Calculated properties

ωB97M-V/SMD//B3LYP-D4 with no outer waters gives [GaBr(H2O)5]²⁺(aq) (octahedral, singlet) a bond order between gallium and bromine from Wiberg analysis of 0.85, a minimum Ga–water Wiberg bond order of 0.36 and a largest Ga–O(water) Wiberg bond index of 0.38.